First-principles data

[HSE06] 4H-CSi, complex of a C-on-Si antisite defect and a C-on-Si antisite defect, 4H polytype, charge +1, spin 1/2, on the quasi-cubic site of Si and the quasi-cubic site of Si, about C1 symmetry, nucleus: C with 4 Si at 1.87 to 1.90 Å, 2.92 Å from the atom with the most spin: isotropic ¹³C hyperfine coupling a = 15.3 MHz, axial ¹³C hyperfine coupling b (A∥ = a + 2b) = 4.60 MHz, net spin on the atom (in its Voronoi cell) = 0.041 electrons, net s spin on the atom (in its PAW sphere) = 0.003 electrons, net p spin on the atom (in its PAW sphere) = 0.023 electrons